Q: What does rev-vdW-DF2 give for CH3NC(CH3)NCH2 on Ru(10-15) with 3.0 preadsorbed O atoms per nm² (A = 1.35 nm²)?
A: The d(C_ads–Ru_surf), shortest is 2.13 angstrom, the d(N_ads–Ru_surf), shortest is 2.03 angstrom, the longest C-N bond length in the adsorbate is 1.47 angstrom and the r(C–C) within the adsorbate is 1.52 angstrom.